First-principles data

compound; symmetry; system; functional; ionisation energy [eV]
NaLi4NBr2; R-3m; (11-20) surface, 7.6 Å film; DFT-HSE06; 4.05
SnLa2Se5; Pbam; (100)-oriented surface, t_film = 4.0 Å; DFT-PBEsol; 5.97
SnSrS3; R-3; (11-20)-oriented surface, t_film = 13.6 Å; DFT-r2SCAN; 6.10
CsHO; Pnma; (110)-oriented surface, t_film = 9.2 Å; HISS; 5.40
Cd3SSe2; P63mc; (10-10)-oriented surface, t_film = 7.3 Å; DFT-PBEsol; 5.70
SnCaTeO6; P312; (11-20)-oriented surface, t_film = 10.6 Å; DFT-PBEsol; 6.96
KCNS; -; (010) film, about 13 Å thick, with Te for the outermost S; HSE06@PBE; 6.09
ScSbTe3; Pnma; (010)-oriented surface, t_film = 8.4 Å; DFT-PBEsol; 4.85